First-principles data

When Mg3AuZn8 (space group R3m, #160) is calculated with r2SCAN, the DOS at E_F is 0.24 per eV per atom.

We ran r2SCAN+rVV10 on Y4Rh3Bi8 (space group P-4m2, #115) and found that its DOS at E_F is 0.61 per eV per atom.

When Hg3PaCl6 (space group C2/m) is calculated with r2SCAN+rVV10, the DOS at E_F is 0.071 per eV per atom.

When Sc6Ni5Ag (space group Cmmm, #65) is calculated with r2SCAN, the DOS at E_F is 0.68 per eV per atom.

We ran r2SCAN+rVV10 on Cr2ZrTe4 (space group C2/m) and found that its DOS at E_F is 0.37 per eV per atom.

We ran r2SCAN on Y2PtCu (space group Pmn21, #31) and found that its DOS at E_F is 0.65 per eV per atom.

When Ti8NiSn2 (space group Cm, #8) is calculated with r2SCAN, the DOS at E_F is 0.48 per eV per atom.

We ran r2SCAN on Mg7Bi (space group Fm-3m) and found that its DOS at E_F is 0.37 per eV per atom.

When Mn14FeCo (space group P4/mmm, #123) is calculated with r2SCAN, the DOS at E_F is 0.62 per eV per atom.

We ran r2SCAN on Zr2Co5AlB2 (space group P4/mbm, #127) and found that its DOS at E_F is 0.33 per eV per atom.

When CaCu10In (space group Pmmm) is calculated with r2SCAN, the DOS at E_F is 0.35 per eV per atom.

When MgAu3Zn2 (space group Cmmm, #65) is calculated with r2SCAN, the DOS at E_F is 0.23 per eV per atom.

We ran r2SCAN on BaRhO2 (space group Cmcm, #63) and found that its DOS at E_F is 0.22 per eV per atom.

We ran r2SCAN on BaCaSn3 (space group Cmce, #64) and found that its DOS at E_F is 0.13 per eV per atom.

We ran r2SCAN on RuIr2Cu (space group P4/mmm, #123) and found that its DOS at E_F is 0.82 per eV per atom.

When La8SiSe4S3 (space group R-3m, #166) is calculated with r2SCAN+rVV10, the DOS at E_F is 0.47 per eV per atom.